First-principles data

RPBE on rescaled r2SCAN geometries predicts that (111) cleavage with Ru replacing Cu atoms at the fracture plane in Cu (Fm-3m) (1 Ru per 4 primitive in-plane unit cells (planar density 4.52 × 10¹⁴ cm⁻²), electrically neutral cell, fracture plane between layers initially 2.06 Å apart) (remark: the same calculation in r2SCAN missed its lab check) has a change in the relaxed work of separation per Ru atom (its segregation energy from the crystal to the new surface, negative if it embrittles) of 0.42 eV and a relative change in the relaxed work of separation (from the pure crystal's) of 12.8 %.